Simulation summary

quartz (silica) [P3221, No. 154], vanadium incorporated on the silicon sublattice, in the growth that favours it most, with chemical potentials relative to the elements of -4.04 eV for V and -5.2 eV for Si / r2SCAN with HSE06 band edges (remark: an unsure finite-size correction; not checked against measurements) / formation energy E_f of the defect with charge -2 for a Fermi level at the top of the valence band: 14.76 eV / formation energy E_f of the defect with charge -3 for a Fermi level at the top of the valence band: 22.65 eV
molecule of O2 occupying an interstice in an amorphous oxide of In and Zn in the atomic ratio 1:5, at a site beside a void where it rests at charge 0 as a triplet O2 molecule, with O bonded to Zn at 2.35 Å, Zn at 2.46 Å, and O bonded to Zn at 2.43 Å / HSE06 (remark: a learned potential made the glass; not checked against measurements, and a related check on crystals missed; one site in one model) / transition level (2−/0) below E_c: 0.65 eV / acceptor level (−/0) below E_c: 0.71 eV / double acceptor level (2−/−) below E_c: 0.60 eV
4H-SiC [P63mc], interstitial Fe, 4H polytype, charge 0, spin 1, about C3v symmetry, nucleus: Si with 4 C at 1.85 to 2.05 Å and 1 Fe at 2.21 Å, 2.21 Å from the atom with the most spin, mean of 3 alike / HSE06 / spin density integrated over the atom's Voronoi cell: 0.005 electrons / s-projected spin magnetization within the atom's PAW sphere: -0.003 electrons / site-projected net spin of p character (PAW sphere): -0.004 electrons / d-projected spin magnetization within the atom's PAW sphere: 0.005 electrons
reaction of adsorbed Al(CH3)3Cl with adsorbed Cu to form adsorbed Al(CH3)2Cl and adsorbed Cu(CH3) on the Al-terminated (001) surface of θ-phase CuAl2 / harmonic transition-state theory on r2SCAN+rVV10//rev-vdW-DF2 (remark: the same calculation in rev-vdW-DF2 missed its lab check on barriers; the surface itself rearranges; the saddle is only one stage's, and another may be higher; DFT didn't follow the whole path) / log10 k_fwd (s⁻¹ per site, unit coverages) at 200 °C: 9.4 / log10 k_fwd (s⁻¹ per site, unit coverages) at 300 °C: 10.0 / log10 k_fwd (s⁻¹ per site, unit coverages) at 400 °C: 10.5
silicon (Si), carbon in an interstitial position paired with nitrogen in an interstitial position, charge 0, Cs symmetry, local vibrational mode: the 2nd highest of 6, shared by the defect's N and C / HSE06 at r2SCAN's lattice / harmonic vibrational frequency (64-site supercell, single k-point): 1019 cm^-1
bare (010) surface plane of NiSi (Pnma indexing, shortest cell edge along b), (dimethylamino)trimethylsilane adsorbed, 1.13 nm² cell / r2SCAN+rVV10 (remark: the slab has a lower form) / adsorption-induced dipole moment per cell, positive if its positive end points away from the surface: 0.95 e Å / work function change upon adsorption: -1.52 eV / ΔE_ZPE of adsorption: 0.05 eV / molar entropy of adsorption (harmonic) at 250 °C and 1 bar: -211 J/(mol K)
pair of neutral Tc and Pd atoms in vacuum, lowest electronic state found, relative to the separate atoms / scalar-relativistic PBE0 (remark: not checked against measurements) / two-body interaction energy at 2.2 Å separation: -2.086 eV
reaction Rh(chd)* + O* → Rh(cyclo[CH2CHCHCHCHCH])* + OH* on Rh(111), chd: 1,3-cyclohexadiene / optB88-vdW//rev-vdW-DF2 (remark: the same calculation in rev-vdW-DF2 missed its lab check) / barrier height from the separately adsorbed reactants: 1.00 eV
clean InN (10-10), reaction Zn (adatom) + In (top layer) → Zn (top layer) + In (adatom) (incorporation of an adatom), 1.61 nm² cell / HSE06-D3(BJ)//r2SCAN+rVV10 (remark: not checked against measurements) / E_inc (negative = favorable): -0.65 eV
N solute atom at the Σ3 (112) symmetric tilt grain boundary about [1-10] in fcc Ir, substituting for Ir on the boundary plane, one solute atom per 0.72 nm² / r2SCAN (remark: this method missed its lab check; the solute relaxes over 1 Å off that site) / solute trapping energy relative to an interstitial site in bulk Ir, negative if trapped: -0.42 eV
gaseous W(NtBu)2(NMe2)⁺, cation of: bis(tert-butylimido)(dimethylamido)tungsten / ωB97M-V//ωB97X-D3(BJ) / multiplicity of the electronic ground state: 1
2H-MoS2 (P63/mmc) doped on the S site to As/(As + S) = 6.25% (2.3×10²¹ cm⁻³), bulk layered crystal, periodic array of neutral dopants, at the undoped r2SCAN+rVV10 lattice, no spin-orbit coupling / HSE06 on r2SCAN+rVV10 geometries (remark: not checked against measurements; the band is ill-defined at some k-points; the mass is rough, as the band is strongly mixed) / Fermi-surface band velocity as a fraction of the undoped band's, corrected for folding by the dopant superlattice: 0.96